Calculated properties

| Compound | Symmetry | System | Method | Result | measured |
|---|---|---|---|---|---|
| MgZn2SSe2 | I-4m2 | +2% biaxial strain in the (100) plane | PBEsol | cell volume per atom 23.0 Å³ per atom | - |
| Mn3FeNi2 | P4/mmm, #123 | - | optB86b-vdW | total magnetic moment per atom 1.94 μB/atom | - |
| ordered Ca2AuAs0.5P0.5 | P2/m, #10 | - | PET-OMat-S (machine-learned potential) | lowest zone-center optical phonon frequency (negative if imaginary) 30.91 cm⁻¹ | - |
| t-selenium | - | +1% [0001] uniaxial strain | HSE06+D3(BJ) | calculated energy gap 1.39 eV | unstrained Se (P3121): band gap = 1.8 eV (0 K) |
| Rb2NaScCl6 | Fm-3m, #225 | lattice parameters set to Rb2NaAlCl6 values | HSEsol | calculated energy gap 5.52 eV | - |
| AgHg2BSe2S2 | Pmn21, #31 | - | SevenNet-l3i5 (machine-learned potential) | formation enthalpy -0.18 eV per atom | - |
| ordered Ge0.2Si0.8 | I-4m2, #119 | - | PET-OMAD-S (machine-learned potential) | lowest zone-center optical phonon frequency (negative if imaginary) 79.49 cm⁻¹ | - |
| SrCa4Mg | P4/mmm, #123 | - | r2SCAN | cell volume per atom 41.4 Å³ per atom | - |
| Hf4AuGa | I422, #97 | - | PET-MAD-S 1.6 (machine-learned potential) | cell volume per atom 20.1 Å³ per atom | - |
| Ta2AlC | Cm | - | r2SCAN+SOC | density of states N(E) averaged over approximately EF ± 0.4 eV 0.289 states/eV per atom | - |
| ordered Ba0.5Sr0.5TiO3 | Fm-3m, #225 | - | AM05 | maximum phonon frequency at Γ (simulation cell) 777.5 cm⁻¹ | - |
| La2Lu4CuAg | I4mm | - | r2SCAN | cell volume per atom 27.6 Å³ per atom | - |
| Hf2ZnN | P63/mmc, #194 | pressure: 1.5 GPa | HSE06 | lowest zone-center optical phonon frequency (negative if imaginary) 48.51 cm⁻¹ | - |
| In2GaAlAs4 | I-4 | on the lattice of In2GaAlP4 | r2SCAN0 | calculated energy gap 2.79 eV | - |
| ErFe2Si2 | I4/mmm | -1% biaxial strain in the (001) plane | HSE06 | spin polarization around the Fermi energy 6.62 %; largest atomic spin magnetic moment 2.989 Bohr magnetons | - |
| CaAg2 | Imma, #74 | +1.5% isotropic strain within the (010) plane | r2SCAN | calculated energy gap 0.00 eV | - |